Simulation summary

crystal & space group & system & functional & remark & result \\
\hline
Al₂In₅N₇ & C2, monoclinic & +1.6% biaxial strain parallel to (001) & GFN1-xTB (tight binding) & - & energy relative to the unstrained cell 3.100 meV/atom; mean in-plane stress, positive in tension 1.942 GPa \\
Al₂BN₃ & - & freestanding sheet, biaxially strained in plane by -1% & PBE+D3 & - & energy relative to the unstrained cell 5.635 meV/atom; mean in-plane stress, positive in tension -2.537 N/m \\
HfV3O8 & Pmmm & +1.5% biaxial strain in the (001) plane & DFT-PBEsol & doubtful & energy relative to the unstrained cell 7.942 meV/atom \\
Ru₃NbTa₂ & P4/mmm, tetragonal & -3% biaxial strain parallel to (001) & PET-OMAD-S (machine-learned potential) & - & energy relative to the unstrained cell 19.54 meV/atom; mean in-plane stress, positive in tension -7.464 GPa \\
PtLiF₆ & R-3, rhombohedral & +0.75% biaxial strain parallel to (0001) & PET-OMat-S (machine-learned potential) & - & energy relative to the unstrained cell 0.137 meV/atom; mean in-plane stress, positive in tension 0.163 GPa \\
lanthanum silver oxysulfide & P3m1, trigonal & ε = +3.6% along [1-100], all other strain components zero & DFT-PBEsol & - & energy relative to the unstrained cell 10.77 meV/atom; uniaxial stress, positive in tension 4.486 GPa \\
SnCuAuAg & P3m1, trigonal & -3% (0001) biaxial strain, out-of-plane dimension fixed & PET-OMAD-S (machine-learned potential) & - & energy relative to the unstrained cell 22.92 meV/atom; mean in-plane stress, positive in tension -6.925 GPa \\
antimony telluride & - & freestanding sheet, biaxially strained in plane by +6% & PET-MAD-S 1.6+D3(BJ) (machine-learned potential) & - & energy relative to the unstrained cell 44.98 meV/atom; mean in-plane stress, positive in tension 3.340 N/m \\
ordered Mg₀.₇₅Zn₀.₂₅Te₀.₈₇₅Se₀.₁₂₅ & Imm2, orthorhombic & -2.25% biaxial strain parallel to (001) & SevenNet-0 (machine-learned potential) & - & energy relative to the unstrained cell -2.509 meV/atom; mean in-plane stress, positive in tension -0.671 GPa \\
rutile tungsten dioxide & - & +2.4% (001) biaxial strain, out-of-plane dimension fixed & DFT-PBEsol & - & energy relative to the unstrained cell 29.00 meV/atom; mean in-plane stress, positive in tension 17.11 GPa \\
BaCuF4 & Cmc21 & +3% biaxial strain in the (001) plane, other dimensions held & DFT-PBE & doubtful & energy relative to the unstrained cell 7.915 meV/atom \\
brookite titanium dioxide & Pbca, orthorhombic & -1% uniaxial deformation along [010] & DFT-PBE & - & energy relative to the unstrained cell 0.663 meV/atom; uniaxial stress, positive in tension -1.762 GPa \\
ordered Mg₀.₅Cd₀.₅S₀.₅Se₀.₅ & R3m, rhombohedral & +0.75% uniaxial deformation along [11-20] & PET-OMat-S+D3(BJ) (machine-learned potential) & - & energy relative to the unstrained cell 0.211 meV/atom; uniaxial stress, positive in tension 0.338 GPa \\
Ga₂S₂Se & Imm2, orthorhombic & +1.2% biaxial strain parallel to (100) & PET-MAD-S 1.6 (machine-learned potential) & - & energy relative to the unstrained cell 1.674 meV/atom; mean in-plane stress, positive in tension 0.935 GPa \\
ordered Hf₀.₇₅Zr₀.₂₅O₂ & P-42m, tetragonal & -2% uniaxial deformation along [001] & DFT-PBEsol & - & energy relative to the unstrained cell 4.409 meV/atom; uniaxial stress, positive in tension -6.672 GPa \\
Sn3GeO8 & Immm & +0.75% uniaxial strain along [010] & DFT-PBE & - & energy relative to the unstrained cell 0.500 meV/atom; uniaxial stress, positive in tension 2.060 GPa \\
ordered Sn₀.₅Si₀.₅O₂ & Cmmm, orthorhombic & +1% biaxial strain parallel to (001) & DFT (LDA) & - & energy relative to the unstrained cell 2.593 meV/atom; mean in-plane stress, positive in tension 4.242 GPa \\
Ga2AlPAs2 & P3m1 & +1.5% biaxial strain in the (11-20) plane, other dimensions held & GFN1-xTB (tight binding) & - & energy relative to the unstrained cell 4.411 meV/atom; mean in-plane stress, positive in tension 2.020 GPa \\
zinc silicon nitride & R3m, rhombohedral & +1.5% (0001) biaxial strain, out-of-plane dimension fixed & DFT-PBE & - & energy relative to the unstrained cell 6.017 meV/atom; mean in-plane stress, positive in tension 5.958 GPa \\
Pb5S4Se & R-3m & -0.8% uniaxial strain along [1-100] & MACE-MPA-0 (machine-learned potential) & - & energy relative to the unstrained cell 0.272 meV/atom; uniaxial stress, positive in tension -0.388 GPa \\
wurtzite Si₀.₅Ge₀.₅ & P6₃mc, hexagonal & ε = +2% along [1-100], all other strain components zero & PW91 & - & energy relative to the unstrained cell 4.185 meV/atom; uniaxial stress, positive in tension 3.001 GPa \\
Ni₂PdCo₂Fe₅ & P4/mmm, tetragonal & -1.5% uniaxial deformation along [001] & DFT-PBE & doubtful & energy relative to the unstrained cell 1.013 meV/atom \\
Ti₃SrBa₂O₉ & Cmmm, orthorhombic & +2% biaxial strain parallel to (001) & DFT-PBEsol & - & energy relative to the unstrained cell 9.994 meV/atom; mean in-plane stress, positive in tension 6.540 GPa \\
Sn3SeTe2 & C2/m & -0.8% uniaxial strain along [010] & DFT (r2SCAN) & - & energy relative to the unstrained cell 0.360 meV/atom; uniaxial stress, positive in tension -0.444 GPa \\
ordered MgSn₀.₂₅Ge₀.₂₅Si₀.₅N₂ & P1, triclinic & ε = +2.25% along [100], all other strain components zero & DFT-PBE & - & energy relative to the unstrained cell 4.622 meV/atom; uniaxial stress, positive in tension 5.693 GPa \\
β-SrSi2 & I41/amd & +2.4% uniaxial strain along [001], other dimensions held & CHGNet 0.3.0 (machine-learned potential) & - & energy relative to the unstrained cell 3.339 meV/atom; uniaxial stress, positive in tension 1.952 GPa \\
ordered Ta₀.₅Nb₀.₅MoIr₂Si₂ & Pm, monoclinic & -1.6% biaxial strain parallel to (001) & PET-OMat-S (machine-learned potential) & - & energy relative to the unstrained cell 9.818 meV/atom; mean in-plane stress, positive in tension -6.887 GPa \\
ordered Al₀.₇₅Ga₀.₂₅Bi & P-43m, cubic & +1% biaxial strain parallel to (001) & DFT-PBEsol & - & energy relative to the unstrained cell 1.040 meV/atom; mean in-plane stress, positive in tension 0.584 GPa \\
Bi₃Sb₅ & R3m, rhombohedral & sheared by +6.75% between the [0001] and [11-20] axes & PET-OMat-S+D3(BJ) (machine-learned potential) & - & energy relative to the unstrained cell 11.16 meV/atom; shear stress 1.586 GPa \\
AlInPt & F-43m, cubic & +1.2% biaxial strain parallel to (001) & PET-OMat-S (machine-learned potential) & - & energy relative to the unstrained cell 1.951 meV/atom; mean in-plane stress, positive in tension 1.341 GPa \\
Co₇Mo₃Nb₂W & R3m, rhombohedral & -0.75% biaxial strain parallel to (11-20) & DFT (r2SCAN) & doubtful & energy relative to the unstrained cell 1.871 meV/atom; mean in-plane stress, positive in tension -2.913 GPa \\
spinel MgGa2O4 & Fd-3m & -3% biaxial strain in the (001) plane, other dimensions held & SevenNet-0 (machine-learned potential) & - & energy relative to the unstrained cell 22.55 meV/atom; mean in-plane stress, positive in tension -12.02 GPa \\